Formula, Case, Theory, Remark, Result
Ti at the coherent interface of Ir(111) with Ru(0001), "one solute atom per 0.77 nm², matched at 1:1 surface cells, rotated by 0°, Ru strained by 0.5% and 0.5%", r²SCAN, "not checked against measurements; an idealized interface, with no sites tried inside the Ru", "E_seg,min (from a bulk Ir substitutional site, negative if bound) 0.16 eV"
H interstitial near the interface between HfO2 and In-terminated InAs(001), "6.2 Å into the InAs from interface 1, the upper cation-terminated (001) face of InAs against HfO2, bonded to 1 As at charge +1, bonded to 1 In at charge -1", HISS, one site in one model; its depth differs with its charge; the same calculation in HSE06 missed its lab check, effective U for charge state 0 -0.70 eV